DLPNO-CCSD(T)/CBS//B3LYP-D4 plus ωB97M-V/SMD solvation run on the aqueous cleavage of the Si-Si bond of SiH2(OH)-SiH3 (a cluster model of silicon) by OH⁻, 3 further explicit waters, etchant at 1 mol/L, associative path (remark: this method missed its lab check; the change with temperature is unreliable) finished: log10 of the Eyring rate per bond in s⁻¹ (80 °C, 1 mol/L of etchant) = 4.0
r2SCAN run on InGaZnO4 in a low-density amorphous state at 5.24 g/cm³, H atom (neighbours Zn at 1.62 Å (which has 3 O), Ga at 1.67 Å (3 O); nearest O at 2.49 and 2.74 Å) at an O vacancy holding one H (charge +1; as H on metal; the missing O was bonded to 1 Ga and 2 Zn; nearest metals Ga at 1.6 Å, Zn at 2.0 Å, Zn at 2.1 Å, Zn at 3.4 Å and Ga at 3.6 Å) (remark: such values missed their lab check, which had only other elements; a learned potential made the glass) finished: quadrupole coupling C_Q of ²H = 0.091 MHz, field-gradient asymmetry η = 0.27
r2SCAN+rVV10 run on free-standing (110) slab of polar orthorhombic (Pca21) HfO2 with 16 cation layers, polar c axis, bare surfaces (remark: not checked against measurements) finished: effective coordination number in cation layer 1 (counted from the surface, mean of both faces) = 5.3, effective coordination number in cation layer 2 (counted from the surface, mean of both faces) = 6.7, effective coordination number in cation layer 3 (counted from the surface, mean of both faces) = 6.9, effective coordination number in cation layer 4 (counted from the surface, mean of both faces) = 6.8, effective coordination number in cation layer 5 (counted from the surface, mean of both faces) = 6.8, effective coordination number in cation layer 6 (counted from the surface, mean of both faces) = 6.8
DD-RSH-CAM run on zincblende gallium(III) arsenide in F-43m, No. 216, Mo at the Ga position finished: distance from the Mo atom to its nearest neighbour, As (charge +1) = 2.46 Å, displacement of the Mo atom from the lattice site (charge +1) = 0.11 Å, distance from the Mo atom to its nearest neighbour, As (charge 0) = 2.47 Å, displacement of the Mo atom from the lattice site (charge 0) = 0.07 Å, distance from the Mo atom to its nearest neighbour, As (charge -1) = 2.40 Å, displacement of the Mo atom from the lattice site (charge -1) = 0.01 Å
r2SCAN-D4//ωB97X-D3(BJ) run on gas-phase electron-impact dissociative ionization Rh(SiH3)(CO) + e⁻ → SiH3⁺ + Rh(CO) + 2e⁻ (remark: not checked against measurements) finished: thermochemical threshold energy at 0 K = 11.31 eV
HSE06-D3//r2SCAN+rVV10 run on tricarbonyl(2,3-dimethylbutadiene)ruthenium adsorbed on amorphous Si3N4 with 4.3 NH2 and 4.3 NH per nm², coverage 0.86 per nm², intact (remark: not checked against measurements; one small patch, and a learned potential made the glass; the surface is metastable, as it has a lower form) finished: adsorption energy (negative if bound) = -0.82 eV
r2SCAN run on Σ65 (810)[001] symmetric tilt grain boundary in diamond-cubic Si (remark: not checked against measurements) finished: work of separation to the crystal's plain, relaxed faces = 2.61 J/m², work of cleaving the perfect crystal on the boundary's planes = 3.34 J/m²
detailed balance with unit sticking on r2SCAN+rVV10//rev-vdW-DF2 run on adsorbed NH3 on Si-terminated Mo5Si3(110) (remark: the same calculation in rev-vdW-DF2 missed its lab check on binding energies) finished: log10 of the desorption rate constant in s⁻¹ (200 °C) = 5.8, log10 of the desorption rate constant in s⁻¹ (300 °C) = 7.4, log10 of the desorption rate constant in s⁻¹ (400 °C) = 8.6
LDA run on rutile TiO2 with 2 Y for Ti and 1 O vacancy in 8 formula units, lowest arrangement found, (101) film clamped to the lattice of MoO2, space group P1, the ideal rutile cell's axes (remark: the same calculation in r2SCAN+rVV10 missed its lab check; r2SCAN+rVV10 missed a lab check of how strain shifts anatase's soft mode; undoped rutile TiO2 comes out much too soft) finished: soft-mode frequency along a = 251 cm-1, soft-mode frequency along b = 251 cm-1, soft-mode frequency along c = 132 cm-1, soft-mode share of the ionic permittivity along a = 0.30, soft-mode share of the ionic permittivity along b = 0.33, soft-mode share of the ionic permittivity along c = 0.20
r2SCAN+rVV10 run on OH-terminated amorphous SiO2 (4.1 OH nm⁻²), band of the Si-O stretch of OH bonded to Si (mixed with the motion of the slab's own bonds; the lower in wavenumber of 2 such; one mode per cell) at the reacting site before the step O-SiHCl2* + H2O → O-SiHCl(OH)* + HCl (earlier: SiHCl3 binds at O-H and loses Cl as HCl), slab model with a cell area of 1.5 nm² (remark: one small patch, and a learned potential made the glass) finished: mean length of the stretching bonds = 1.626 Å, Cartesian force constant between the bond's two atoms (along the bond) = 26.2 eV/Å², share of the named motion in the band = 73 %
r2SCAN+rVV10 run on isolated slab of 6 cation layers cleaved from bulk brookite TiO2 parallel to (001), planes indexed using lattice constants 9.2, 5.4, 5.1 Å, after adsorption of 5 H2O on each face of the 50 Å² cell (remark: the same calculation in HSE06 missed its lab check; some molecules are loosely bound and turn easily; sensitive to the arrangement of H; the k-mesh can miss a band edge) finished: ionisation energy (from the bulk band edge, face with the higher vacuum level) = 6.72 eV, ionisation energy (from the bulk band edge, face with the lower vacuum level) = 5.98 eV
r2SCAN+rVV10 run on w-ZnO:Ca with Ca at 8.33% of cation sites, (0001) film, +3% biaxial strain, one Zn44Ca4O48 SQS (remark: not checked against measurements) finished: longitudinal sound speed along c at open circuit = 5.81 km/s
r2SCAN run on O at an interstitial site in amorphous In-Ga-Zn oxide (In:Ga:Zn = 2:3:1 at. ratio), at a site where it rests at charge 0 as a peroxide ion, with O bonded to Ga at 2.11 Å, In at 2.20 Å, In at 2.54 Å, and O bonded to Ga at 2.16 Å, In at 2.17 Å, In at 2.48 Å (remark: a learned potential made the glass; not checked against measurements, and a related check on crystals missed; one site in one model; includes a lasting rearrangement of the glass) finished: transition level above valence band (0/-2) = 0.68 eV
transition-state theory on rev-vdW-DF2//r2SCAN+rVV10 run on clean Cu(111), reaction MoO2Cl2 → MoO2Cl* + Cl* at a full inhibitor layer of acetic acid (bound by AcOH → C2H3O2* + ½ H2; 6.7 per nm²), less one molecule per cell,, 1.48 nm² supercell, gas pressure 10 Pa (remark: not checked against measurements; from a constrained structure, not a true saddle; the inhibitors move aside, over an unknown barrier; the top may be a constrained point on the way into the layer; with estimated vibrations) finished: log10 of the rate constant of the reaction from the adsorbed state in s⁻¹ (400 °C) = 9.6, log10 of the reverse rate constant in s⁻¹ (400 °C) = 7.7, log10 of the forward rate per site in s⁻¹, ignoring the reverse reaction (400 °C) = 0.1
r2SCAN run on P atom occupying an Ta site in amorphous TaN, mean value over the sites sampled (remark: not checked against measurements; a learned potential made the glass; some hops don't start from their lowest state; sites were chosen for an easy hop of the host's atom) finished: barrier to hop into a neighbouring Ta vacancy = 0.67 eV
r2SCAN run on F on O's site in amorphous In-Ga-Zn oxide (In:Ga:Zn = 3:1:2), charge -1, as a fluoride ion, with two electrons trapped near it, with F bonded to In at 2.13 Å, In at 2.25 Å, In at 2.45 Å (remark: a learned potential made the glass; in a larger cell the conduction band may take its electrons) finished: highest harmonic wavenumber of the defect's atoms, with the host held = 368 cm-1, Bader charge of that F = -0.82 e
HSE06 (relaxed in HSE06) run on an O vacancy holding one H in amorphous In-Zn oxide (In:Zn = 1:2) (remark: a learned potential made the glass; not checked against measurements; the RPA puts such levels lower in energy; some of its traps are shallow in r2SCAN, and may ionise in a larger cell) finished: standard deviation over sites of the transition level (+1/-1) = 0.26 eV, standard deviation over sites of the transition level (+1/-1, after any downhill hop at each charge) = 0.24 eV
PBEsol + Landauer transport run on W solutes at the symmetric Σ11 (113)[1-10] tilt boundary in fcc Rh, substitutional at Rh site, 8.35 solute atoms/nm² (remark: the same calculation in r2SCAN missed its lab check on pure metals' clean boundaries; the solute hardly binds there; the solute's site lies off the boundary plane; may not be converged) finished: specific resistance added to the clean boundary's = 0.531 fΩ m², specific resistance = 0.733 fΩ m², mean electron reflection probability = 63.2 %, Landauer conductance per area = 0.8624 ×10¹⁵ S/m²
PBEsol (partly with r2SCAN force constants) + T-matrix and Boltzmann transport run on wurtzite aluminum nitride, As at the Al position, charge state +2, free-carrier scattering neglected, defect concentration 1 × 10²⁰ cm⁻³, directionally averaged (remark: the same calculation in r2SCAN missed its lab check on dopants that give free carriers; the defect's scattering is probably a little low) finished: lattice thermal conductivity at 300 K (with only the defect's force-constant change) = 255 W/(m K)
r2SCAN+rVV10 run on Nb_Ti substitutional defect at the 180° DW on (100) in tetragonal PbTiO3, film lattice parameters a and b pinned to SrTiO3, defect charge +1, on site (0.5, 0.5, 0.5) of the non-polar prototype cell, one defect in every 65 Å² of wall plane, wall held planar throughout its motion (remark: not checked against measurements) finished: barrier for the same area of wall without the defect = 0.317 eV
PBEsol run on cobalt aluminide in Pm-3m, No. 221, unsupported nanowire of diameter 1.26 nm with its axis along [111], made, wire stoichiometry Al27Co27, 54 atoms in the 1D unit cell finished: share of the bulk's bonds lost in the ideal cut (bonds of up to 2.93 Å) = 19 %, share of undercoordinated atoms in the ideal cut = 56 %
r2SCAN-D4//ωB97X-D3(BJ) run on gas-phase dissociation TaO(OMe) → Ta(OMe) + O (remark: not checked against measurements) finished: bond dissociation energy at 0 K = 8.50 eV
r2SCAN molecular dynamics run on Al2O3, recoiling Al atom, corundum structure, bonded to 6 O, 190-atom cell at 0 K, kicked along [0.05 0.95 -1 -0.04], 38° from pointing at a bonded neighbour, on a line that passes 0.8 Å from the O atom 4.3 Å ahead (remark: not checked against measurements) finished: energy stored in the relaxed damage (after a recoil of 17.2 eV) = 6.00 eV
r2SCAN run on antipolar Pbca-ZrO2 with 6.25% of the host cations replaced by cerium, in-plane lattice fixed to the polar phase's (001) plane at -3% biaxial strain, most stable orientation of this phase, one Zr30Ce2O64 special quasirandom structure (remark: not checked against measurements) finished: energy relative to the polar Pca21 film = -76.0 meV per formula unit
PBEsol run on Ge(100)-(2×1)-H phase with all dimers doubly occupied as H–Ge–Ge–H, band of the Ge-H stretch of GeH bonded to three Ge (4 modes per cell) at the reacting site after the step Ge-H* + Hf(NEtMe)4 → Ge-Hf(NEtMe)3* + HNEtMe, slab model with a cell area of 1.3 nm² (remark: not checked against measurements; the product may have lower forms; rough, from few k-points) finished: infrared intensity (per cell, summed over both in-plane directions) = 270 km/mol
transition-state theory on r2SCAN+rVV10 run on clean Ru(0001), RuO4 adsorbed on a full inhibitor layer of pivalic acid (bound by tBuCOOH → C5H9O2* + ½ H2; 3.8 per nm²), less one molecule per cell,, 1.57 nm² periodic slab model (remark: not checked against measurements; the inhibitors move aside, over an unknown barrier; with estimated vibrations) finished: Arrhenius activation energy of molecular desorption (250 °C) = 4.75 eV, log10 of the prefactor of molecular desorption in s⁻¹ (250 °C) = 17.7, log10 of the rate constant of molecular desorption in s⁻¹ (150 °C) = -38.8, log10 of the rate constant of molecular desorption in s⁻¹ (250 °C) = -28.0, log10 of the rate constant of molecular desorption in s⁻¹ (350 °C) = -20.7
rev-vdW-DF2 run on interstitial lithium within the layer of free-standing single-layer 2H-MoTe2 (remark: the same atoms are lower as another defect; not checked against measurements) finished: binding energy of the free neutral atom to the sheet (positive if bound) = 0.09 eV
r2SCAN+rVV10 run on bare Mo(110), Cl atom (bonded to Ti, and to 3 Mo of the surface; one of 2 alike) of intact adsorbed TiCl4, coverage 0.89 per nm² (remark: partly dissociated, with a bond stretched by over 18%; at best metastable, as a reacted form is lower) finished: bond length Cl-Ti = 2.60 Å, shortest bond length Cl-Mo (to the surface) = 2.53 Å, longest bond length Cl-Mo (to the surface) = 2.75 Å, height above the adsorbate-free surface's top heavy atom = 2.1 Å
r2SCAN run on P42/nmc tetragonal ZrO2, La on 6.25% of cation sites, compensating O vacancies on 1.56% of O sites, in-plane lattice fixed to the polar phase's (001) plane at -2% biaxial strain, most stable orientation of this phase, one Zr30La2O63 special quasirandom structure (remark: not checked against measurements; the tetragonal cell is distorted, and is tetragonal only on average) finished: shortest edge of the pseudocubic cell = 4.997 Å, middle edge of the pseudocubic cell = 5.211 Å, longest edge of the pseudocubic cell = 5.298 Å
PBEsol run on the (110) twin boundary in C54 TiSi2, with a the shortest axis and c the longest (remark: not checked against measurements; a lower structure may exist) finished: grain boundary energy = 1.074 J/m²
harmonic transition-state theory on rev-vdW-DF2 run on dissociation of adsorbed CH2CHCH into adsorbed CH2CHC and H on Ir(111) (remark: this method missed its lab check on barriers) finished: log10 of the forward rate constant in s⁻¹ (200 °C) = 10.7, log10 of the forward rate constant in s⁻¹ (300 °C) = 11.1, log10 of the forward rate constant in s⁻¹ (400 °C) = 11.4, log10 of the backward rate constant in s⁻¹ (300 °C, per site at unit coverages) = 8.5
RPBE on r2SCAN geometries run on rhenium in P63/mmc, No. 194, vacancy-mediated migration of Co, occupying the Re lattice site, associated with a missing Re atom (remark: not checked against measurements) finished: migration barrier (along [001]) = 1.85 eV, upper bound on the migration barrier (in all three dimensions) = 1.88 eV, top of the highest hop in which the guest moves (above the lowest guest-vacancy pair) = 1.88 eV, solute-vacancy binding energy (positive if they attract) = 0.08 eV